Calculated properties

[binary-encounter-Bethe (BEB) theory on Hartree-Fock orbitals with an ωB97M-V threshold] gaseous B(OH)3, name: trihydroxyborane (remark: this method missed its lab check): peak total electron-impact ionization cross section = 6.72 Å²
[binary-encounter-Bethe (BEB) theory on G0W0 levels//ωB97X-D3(BJ)] gaseous MoH2, name: molybdenum dihydride (remark: not checked against measurements): peak total electron-impact ionization cross section = 7.75 Å², electron energy at the peak of the ionization cross section = 60 eV
[binary-encounter-Bethe (BEB) theory on G0W0 levels//ωB97X-D3(BJ)] gaseous AlMe2Br, name: bromodimethylaluminium (remark: this method missed its lab check): peak total electron-impact ionization cross section = 13.9 Å²
[binary-encounter-Bethe (BEB) theory on Hartree-Fock orbitals with an ωB97M-V threshold] gaseous BMe2(AsH3), name: (arsine)dimethylboron (remark: this method missed its lab check): peak total electron-impact ionization cross section = 13.8 Å²
[binary-encounter-Bethe (BEB) theory on Hartree-Fock orbitals with an ωB97M-V threshold] gaseous SeO3, name: selenium trioxide (remark: this method missed its lab check): peak total electron-impact ionization cross section = 6.29 Å²
[binary-encounter-Bethe (BEB) theory on Hartree-Fock orbitals with an ωB97M-V threshold] gaseous Ti(tBu)(OMe)3, name: (tert-butyl)trimethoxotitanium (remark: not checked against measurements): peak total electron-impact ionization cross section = 26.7 Å², electron energy at the peak of the ionization cross section = 81 eV
[binary-encounter-Bethe (BEB) theory on Hartree-Fock orbitals with an ωB97M-V threshold] gaseous SiCl2(OSiMe3), name: dichloro(trimethylsiloxo)silicon (remark: this method missed its lab check): peak total electron-impact ionization cross section = 21.1 Å²
[binary-encounter-Bethe (BEB) theory on Hartree-Fock orbitals with an ωB97M-V threshold] gaseous BH2(PH3), name: dihydrido(phosphine)boron (remark: this method missed its lab check): peak total electron-impact ionization cross section = 7.78 Å²
[binary-encounter-Bethe (BEB) theory on Hartree-Fock orbitals with an ωB97M-V threshold] gaseous SnH2(NMe2), name: (dimethylamido)dihydridotin (remark: this method missed its lab check; its ionization threshold is unsure): peak total electron-impact ionization cross section = 12.7 Å²
[binary-encounter-Bethe (BEB) theory on Hartree-Fock orbitals with an ωB97M-V threshold] gaseous GeCl3(OEt), name: trichloro(ethoxy)germane (remark: this method missed its lab check): peak total electron-impact ionization cross section = 17.7 Å²
[binary-encounter-Bethe (BEB) theory on G0W0 levels//ωB97X-D3(BJ)] gaseous thiophene (remark: this method missed its lab check): peak total electron-impact ionization cross section = 13.1 Å²
[binary-encounter-Bethe (BEB) theory on Hartree-Fock orbitals with an ωB97M-V threshold] gaseous SiMeF3, name: trifluoro(methyl)silane (remark: this method missed its lab check): peak total electron-impact ionization cross section = 7.43 Å²